First-principles data

| compound | symmetry | case | method | remark | result |
|---|---|---|---|---|---|
| Ni8N | #225 | no spin | PBEsol | - | calculated band gap 0.00 eV |
| MoNi3 | #166 | - | PBEsol | - | bulk modulus 228 GPa |
| AgAu3Sb | #15 | - | r2SCAN | - | volume 19.0 Å³/atom |
| Ge5Si4C | Imm2 | -3% biaxial strain in the (001) plane | MACE-MPA-0 (machine-learned potential) | - | energy relative to the unstrained cell 10.58 meV/atom; mean in-plane stress, positive in tension -2.853 GPa |
| Mn2RuGa | P4/mmm | at 2 GPa | r2SCAN | - | volume 13.6 Å³/atom |
| CaCdPH | #186 | -1% biaxial strain in the (0001) plane | r²SCAN-L | - | hole mass (harmonic mean over directions) 0.579 m_e; energy relative to the unstrained cell 1.161 meV/atom; mean in-plane stress, positive in tension -1.137 GPa |
| TiNb3Co7Cu | R3m | -3% uniaxial strain along [11-20] | r2SCAN | doubtful: the average over energy may be far from the value at the Fermi level itself, and can even change the other way | density of states within about 0.4 eV of the Fermi level 1.295 states/eV per atom |
| Mn2IrO4 | #74 | Imma order with 46% unlike pairs | MACE-MPA-0 (machine-learned potential) | not the ground state | energy relative to the Cmmm order 156.4 meV/atom |
| Cu2Pd5 | #12 | on the lattice of Pt2Pd5 | r2SCAN | - | density of states within about 0.2 eV of the Fermi level 1.211 states/eV per atom |
| Sr2ZrPbO6 | #14 | - | DD-PBE0 | - | calculated band gap 4.00 eV |
| V4W3 | #139 | +1.2% shear strain between [110] and [001] | PBEsol | - | density of states within about 0.2 eV of the Fermi level 0.999 states/eV per atom; energy relative to the unstrained cell 0.098 meV/atom; shear stress 0.269 GPa |
| FeTi2Si2 | #12 | -1% biaxial strain in the (001) plane | r2SCAN | - | volume 13.7 Å³/atom |